Compound	Space group	Case	Functional	Surface energy [J/m²]
BaPdSn<sub>3</sub> intermetallic	I4mm, #107	(1 0 1) surface plane	r²SCAN	0.7
LaMgAl4	F-43m	(331) surface	r²SCAN	0.8